DFT results

| Compound | Space group | System | Functional | Result |
|---|---|---|---|---|
| VS₃ | P2₁/m | - | r2SCAN+rVV10 | crystal density 3.43 g/cm3; signed distance to the hull of all other phases (positive above) 23 meV/atom; cohesive energy per atom 4.33 eV per atom |
| TiTa₃Si₂ | Cmmm | (221) face | r2SCAN meta-GGA | surface formation energy 2.81 J m⁻² |